{"compound": "wurtzite AlN", "space_group": "P6₃mc", "system": "B(Al)-Y(Al) complex, charge +1, spin 1/2, about Cs symmetry, nucleus: N with 4 Al at 1.86 to 1.89 Å, 2.92 Å from the atom with the most spin, mean of 2 alike", "method": "DD-PBE0 on HSE06 geometries", "isotropic ¹⁴N hyperfine coupling a [MHz]": 3.43, "axial ¹⁴N hyperfine coupling b (A∥ = a + 2b) [MHz]": 2.62, "quadrupole coupling eQVzz/h of ¹⁴N [MHz]": -0.22, "net spin on the atom (in its Voronoi cell) [electrons]": 0.045}
{"compound": "wurtzite GaN", "system": "Ru(Ga) defect, charge -1, spin 2, about Cs symmetry, nucleus: N with 3 Ga at 1.89 to 1.91 Å and 1 Ru at 2.16 Å, 2.16 Å from the atom with the most spin", "method": "PBEsol on HSE06 geometries", "remark": "the ground state is unsure", "isotropic ¹⁴N hyperfine coupling a [MHz]": 4.58, "axial ¹⁴N hyperfine coupling b (A∥ = a + 2b) [MHz]": 0.93, "quadrupole coupling eQVzz/h of ¹⁴N [MHz]": -0.68, "net spin on the atom (in its Voronoi cell) [electrons]": 0.184}